First-principles data

CdLiRbSeS in C2221 / optB88-vdW / calculated bandgap energy: 1.7 eV
RhTa5 in P4/mmm / HSE12 / calculated bandgap energy: 0.0 eV
CdInGaSe2Te2 in C2, -1.2% uniaxial strain along [001] / DSH / calculated bandgap energy: 2.0 eV
ordered Mg0.25Cd0.75O in Pmmm / WC / calculated bandgap energy: 0.0 eV
WNb3 in Fm-3m / r²SCAN / calculated bandgap energy: 0.0 eV
Heusler ScPd2Sn in Fm-3m, +3% uniaxial strain along [001] / rev-vdW-DF2 / calculated bandgap energy: 0.0 eV; vs observed: unstrained ScPd2Sn (BiF3 type, Fm-3m): band gap 0 eV (a metal, no gap)
SnPbS2 in Amm2 / HSE06 / calculated bandgap energy: 1.0 eV; vs observed: SnPbS2 (Pnma): optical gap 1.05 eV
LaPdIrGe2 in I-4m2, on the lattice of LaCoIrGe2 / BLYP / calculated bandgap energy: 0.0 eV
BaSrLa4Ca2O10 in I422 / WC / calculated bandgap energy: 2.9 eV
BaRh2GaAs in I4mm, +1% biaxial strain in the (100) plane, other dimensions held / optB88-vdW / calculated bandgap energy: 0.0 eV
PtAlS2 in R-3m / HSE06 / calculated bandgap energy: 0.0 eV
Mg4ZnO5 in Immm, at 4 GPa / HSE06 / calculated bandgap energy: 5.3 eV
NaBeAs in P-6m2 / r²SCAN / calculated bandgap energy: 0.9 eV
Al3Zn2Mg in P2/m / vdW-DF2 / calculated bandgap energy: 0.0 eV
V2Ta2CN in P3m1, in the Ta2Nb2CN lattice / PBEsol+DMFT / calculated bandgap energy: 0.0 eV
ScGe2SbTe5 in Cm / HSE06 (remark: doubtful) / calculated bandgap energy: 0.6 eV
cadmium silicon diphosphide chalcopyrite, uniaxial strain ε = +1% along [100] / N12 / calculated bandgap energy: 1.5 eV; vs observed: unstrained CdSiP2 (I-42d): band gap 2.25 eV
HfK2F4BrCl in Cm, P = 6 GPa / r²SCAN / calculated bandgap energy: 5.5 eV
Ti6Si2P in P-62m / HSE06 / calculated bandgap energy: 0.0 eV
Mg2CaTe3 in P-3m1 / r²SCAN / calculated bandgap energy: 1.6 eV
Zn2MgS2Te in P3m1 / HSE06 / calculated bandgap energy: 1.5 eV
Al3B2P3As2 in R3m, +1.5% (0001) biaxial strain / HSEsol / calculated bandgap energy: 1.2 eV
Zr2Pt2SnSi in R3m, on the lattice of Zr2Pt2GeSi / GLLB-SC / calculated bandgap energy: 1.5 eV
MnCo2Sn4 in R-3m / PBEsol+DMFT / calculated bandgap energy: 0.0 eV
FeB-type titanium monosilicide in Pnma, +0.5% (001) biaxial strain / HSE06 / calculated bandgap energy: 0.0 eV; vs observed: unstrained TiSi (Pnma): band gap 0 eV (metallic, no gap)
B3N2As in P3m1, on the lattice of B3N2P / GGA-PBEsol / calculated bandgap energy: 0.0 eV
BeCaBaSb2 in Cmc21, P = 1 GPa / r²SCANh+SOC / calculated bandgap energy: 0.6 eV
Bi2SeO6 in Ccce / HSE06 / calculated bandgap energy: 3.5 eV
SnSi5 in P3m1, ε_biax = +3% in the (0001) plane, all other strains zero / mBEEF / calculated bandgap energy: 0.6 eV
AgLa2C in R-3m, in the Y2AgC lattice / HISS / calculated bandgap energy: 0.0 eV
In6PSb5 in C222, +6.75% shear, axes [100] and [010] / GAM / calculated bandgap energy: 0.0 eV
GaZnYMg in F-43m / LDA / calculated bandgap energy: 0.0 eV